Task: estimate the r²SCAN on HSE06 geometries result for the vacancy-H pair (V_{C}–H_{i}) in cubic carbon (Fd-3m) (charge 0, spin 3/2, about C3v symmetry, nucleus: C with 4 C at 1.54 Å, 2.52 Å from the atom with the most spin, mean of 3 alike, the lower in isotropic coupling's size of 2 such) (remark: a state with opposed spins is lower; not HSE06's ground state).
Answer: spin density integrated over the atom's Voronoi cell 0.015 electrons

Q: What does RPBE give for the Σ39 (752)[-111] symmetric tilt grain boundary in bcc Nb (remark: the same calculation in r2SCAN missed its lab check)?
A: The GB energy is 1.062 J/m².

Q: What does DFT-HSE06 give for the Au-C pair (Au_{Si}–C_{Si}) in silicon-I (charge 0, spin 1/2, about Cs symmetry, nucleus: Si with 4 Si at 2.35 to 2.38 Å, 5.86 Å from the atom with the most spin, mean of 2 alike) (remark: the isotropic part lacks core polarization)?
A: The ²⁹Si isotropic hf coupling (A_xx + A_yy + A_zz)/3 is -19.9 MHz and the A_dip(²⁹Si) (A∥ = A_iso + 2A_dip) is -4.08 MHz.

Q: What does rev-vdW-DF2 give for adsorbed atomic H on Al-terminated Al3Ti(110) (remark: this method missed its lab check)?
A: The formation energy with H2(g) as the reference state is -0.15 eV.

Task: estimate the r²SCAN+rVV10 result for zinc blende GaN with Sr on 12.5% of the cation sites and Ti on 12.5% of the cation sites (stress-free, one quasi-random Ga36Sr6Ti6N48 cell) (remark: not checked against measurements).
Answer: unit-cell dimension a 4.627 Å

Task: estimate the DFT-r2SCAN result for an O atom (bonded to 2 In and 1 Ga; 3.92 Å from the defect) at interstitial H (charge -1; as H on metal; nearest metals In at 1.8 Å, Zn at 2.7 Å, Zn at 2.7 Å, Ga at 2.9 Å and Ga at 3.3 Å) in low-density amorphous structure of InGaZnO4 at 5.24 grams per cubic centimetre (remark: such values missed their lab check; a learned potential made the glass; usually not the lowest form at this charge).
Answer: ¹⁷O QCC (C_Q) 5.23 MHz and electric-field-gradient (EFG) asymmetry η 0.26

Task: estimate the scalar-relativistic r²SCAN result for a two-atom system of uncharged S and Mo in free space (lowest unrestricted SCF solution located).
Answer: number of spin-up minus spin-down electrons with the atoms 0.5 Å apart 0.00, number of spin-up minus spin-down electrons with the atoms 0.6 Å apart 2, number of spin-up minus spin-down electrons with the atoms 0.7 Å apart 2, number of spin-up minus spin-down electrons with the atoms 0.8 Å apart 2, number of spin-up minus spin-down electrons with the atoms 0.9 Å apart 2 and number of spin-up minus spin-down electrons with the atoms 1 Å apart 0.00

Q: What does rev-vdW-DF2 give for the band of the antisymmetric Si-H stretch of SiH3 bonded to Si (one mode per cell) at the reacting site after the step Si2H6(g) → Si2H5* + H* (at the two atoms of one dimer (bare Si and bare Si)) on clean Si0.25Ge0.75(001)-2×1 (supercell cross-section 2.5 nm²) (remark: the product may have lower forms)?
A: The mean bond distance of the stretching bonds is 1.496 Å.

Q: What does HISS give for the vacancy-vacancy pair (V_{Si}–V_{Si}) in 4H-silicon carbide (Si(h)–Si(h) pair, M = 6 μB (q = -2), M = 5 μB (q = -3), metastable at q = -2) (remark: the same atoms are lower as another defect; the spin is unsure; the pair isn't bound at some charges; such values missed their lab check)?
A: The emission linewidth at 0 K for electron capture by the -2 charge state is 0.35 eV and the emission linewidth at 0 K for hole capture by the -3 charge state is 0.35 eV.

Q: What does r²SCAN+rVV10 give for the band of the Mo-C stretch of C bonded to Mo and O (the lower in wavenumber of 2 such; one mode per cell) at the reacting site after the step Mo(CO)6 → Mo(CO)5* + CO on β-Si3N4(0001) with 6.0 NH2 and 6.0 NH per nm² (1.5 nm² cell) (remark: such values missed their lab check in r2SCAN+rVV10; the product may have lower forms)?
A: The harmonic wavenumber is 424 cm-1 and the harmonic frequency with H replaced by D is 424 cm-1.

Task: estimate the transition-state theory on rev-vdW-DF2//r²SCAN+rVV10 result for acetone adsorbed on amorphous SiO2 with 4.1 OH per nm² (1.45 nm² cell, gas at 10 Pa) (remark: not checked against measurements; one patch of a glass that a learned potential made; the slab has a lower form).
Answer: log10(equilibrium coverage) of the molecularly adsorbed species at 250 °C, as a fraction of sites and with reactions neglected -3.1

Q: What does ωB97M-V//ωB97X-D3(BJ) give for the reactant adduct in the vapor-phase protolysis step In(CH3)3 + HCOOH → In(HCOO)(CH3)2 + CH4 (S = 0) (remark: not checked against measurements)?
A: The enthalpy minus the summed enthalpies of the isolated reactants, all at 298 K is -49.2 kJ mol⁻¹.